{"compound": "MnNi5", "space_group": "Cmmm", "system": "interstitial oxygen atom", "method": "DFT (r2SCAN)", "binding energy of an extra oxygen atom to the host lattice [eV]": 0.19, "ΔV on adding one O atom [Å³]": 10.5, "change in total magnetization of the cell upon insertion of one O atom [Bohr magnetons]": 1.11}
{"compound": "Sc5Se3(010)", "space_group": "Pnma", "method": "DFT (r2SCAN)", "WF [eV]": 3.09}
{"compound": "AgCuAl2S4(103)", "space_group": "I-42m", "method": "DFT (r2SCAN)", "specific surface energy [J m⁻²]": 0.55}
{"compound": "Cs3ReN3", "space_group": "P21/c", "method": "DFT (r2SCAN)", "ρ [g/cm3]": 5.90, "energy above the lowest-energy combination of other phases [meV per atom]": -15, "cohesive energy E_c [eV/atom]": 3.85}
{"compound": "Sr4Ti3IrO12", "space_group": "P4/m", "method": "hybrid DFT (HSE06)", "ρ [g/cm3]": 6.14, "energy above the lowest-energy combination of other phases [meV per atom]": -4}
{"compound": "CdZn2Se3", "space_group": "Cc", "method": "r²SCAN+rVV10", "atomic volume [Å3/atom]": 24.2}
{"compound": "SrV4O10(001)", "space_group": "P-1", "method": "the study of adsorption in HSE06+D4 (starting from r²SCAN's structures)", "ΔE_H* (HSE06+D4) [eV]": -1.00}
{"compound": "Mg3BiSb", "space_group": "P3m1", "method": "DFT (r2SCAN)", "formation energy [eV/atom]": -0.40}
{"compound": "CsNbSBr4(100)", "space_group": "C2", "method": "HSE06, as a correction to r²SCAN+rVV10", "IP_HSE06 [eV]": 7.51, "HSE06 electron affinity [eV]": 4.80}
{"compound": "Ta2NbAu2(001)", "space_group": "I4/mmm", "method": "DFT (r2SCAN)", "specific surface energy [J m⁻²]": 1.73}
{"compound": "Li2Sm2Zn15(0001)", "space_group": "R-3m", "method": "PET-MAD, on structures that it relaxed and DFT didn't", "remark": "on the SmZn3 side of (0001), next to Sm and Zn", "activation energy for dissociative chemisorption of N2(g) (ML potential energies and geometries) [eV]": 0.79, "N2 dissociation barrier from the adsorbed state, with energies and relaxed structures from a machine-learned interatomic potential [eV]": 1.24, "E_TS for N2 dissociation (relaxed and evaluated with an ML potential) [eV]": 0.789, "N2 dissociation final-state energy E_FS (adjacent fragments, ML potential energies and geometries) [eV]": -0.37}
{"compound": "barium manganese arsenide (BaMn2As2)", "space_group": "I4/mmm", "method": "DFT (r2SCAN)", "shear modulus [GPa]": 30, "elastic modulus [GPa]": 74}
{"compound": "Hf9Re4O3", "space_group": "P63/mmc", "method": "r²SCAN+rVV10", "shear modulus [GPa]": 98, "elastic modulus [GPa]": 254}
{"compound": "Sc5ZrN4", "space_group": "C2/m", "method": "r²SCAN+rVV10", "atomic volume [Å3/atom]": 14.0}
{"compound": "Ba11W4O23", "space_group": "P1", "method": "DFT (r2SCAN)", "ρ [g/cm3]": 6.64, "energy above the lowest-energy combination of other phases [meV per atom]": 5, "cohesive energy E_c [eV/atom]": 6.08}
{"compound": "Pt2CuB", "space_group": "Cmcm", "method": "DFT (r2SCAN)", "Wulff shape elongation": 1.25, "equilibrium morphology flatness": 1.1, "proportion of the equilibrium particle surface occupied by the dominant facet type [%]": 38, "weighted surface energy γ̄ (Wulff shape) [J m⁻²]": 1.539, "nanoparticle formation energy (size 5 nm) [eV/atom]": -0.101, "sphericity of the Wulff shape": 0.93}
{"compound": "bismuth arsenate (BiAsO4)", "space_group": "I41/a", "method": "PBE0", "calculated band gap [eV]": 5.13}
{"compound": "Sr2HgS3", "space_group": "Fdd2", "method": "G0W0 with spin-orbit coupling", "calculated band gap [eV]": 2.39}
{"compound": "Sc3In5(010)", "space_group": "Cmmm", "method": "DFT (r2SCAN)", "specific surface energy [J m⁻²]": 1.00}
{"compound": "Cu3In(010)", "space_group": "Pmmn", "method": "DFT (r2SCAN)", "specific surface energy [J m⁻²]": 1.21}
{"compound": "Sr7Mg16PtP16", "space_group": "Cm", "method": "DFT-PBEsol", "ρ [g/cm3]": 3.11, "energy above the lowest-energy combination of other phases [meV per atom]": 83, "density of states at the Fermi energy [per eV per atom]": 0.25}
{"compound": "potassium hexachloromolybdate(III) (K3MoCl6)", "space_group": "P21/c", "method": "r²SCAN+U+rVV10", "maximum local moment m_max [Bohr magnetons]": 2.17, "saturation magnetization [T]": 0.00, "energy advantage of parallel spin alignment over the best alternative arrangement [meV per magnetic atom]": -1}
{"compound": "OsSbTe", "space_group": "P21/c", "method": "hybrid DFT (HSE06)", "calculated band gap [eV]": 1.68}
{"compound": "TiAl", "space_group": "R-3m", "method": "DFT (r2SCAN)", "atomic volume [Å3/atom]": 16.8}